formula	symmetry	case	theory	result
ordered Hf0.5Ti0.5Al	P4/mmm	[001], [110] shear strain component = +3%	WC+SOC	DOS within ~0.2 eV of EF 0.840 states/eV per atom; average Fermi velocity 3.924 10⁵ m/s
NiPtRu2	Cmmm	(100) biaxial strain, ε = +2.4%	r2SCAN meta-GGA	DOS within ~0.2 eV of EF 1.462 states/eV per atom; average Fermi velocity 3.573 10⁵ m/s; ħω_p (directional average) 7.492 eV; bulk resistivity × MFP, directional mean 4.332 10⁻¹⁶ Ω m²; strain energy per atom 20.20 meV atom⁻¹; average in-plane stress (σxx + σyy)/2 (tensile > 0) 9.924 GPa